Simulation summary

Cu8SeO3 [F-43m] by DFT-HSE06 (remark: doubtful: the cell and its end members may not have kept one structure) => E_mix (ref. Cu2O and Cu2Se, both Pn-3m) 98.10 meV atom⁻¹